Simulation summary

Compound, Space group, Method, Remark, Maximum zone-center phonon frequency (no LO-TO splitting) [cm-1]
SnMgNa2Se4, "I-4, no. 82", r2SCAN, without LO-TO splitting, 296